Calculations on a top Al atom (originally bonded to 3 O) carrying 3 acac (the surface has 3 H on its O atoms) on clean a-Al$_2$O$_3$ (lateral cell area of 1.11 nm²) with r2SCAN+rVV10 (remark: crowded by its periodic images; one patch of a glass that a learned potential made) yield an Al Bader charge of 2.61 e, a sum of the Bader charges of the ligands of -2.66 e, an outward shift of the Al atom of 1.82 Å, a bond length from the Al atom to its nearest bonded surface atom of 1.84 Å and a number of remaining Al–surface bonds of 1.